First-principles data

formula, symmetry, theory, atomic volume [Å3/atom]
LuSeO3Cl, Pnma, r2SCAN+D4, 17
ordered CoSi₁.₅Ge₀.₅, Pn-3m, PBEsol, 13
TiSiC₂, Pmc2₁, r2SCAN, 11
MgHgZn₂Te₃Se, Cm, PBEsol, 29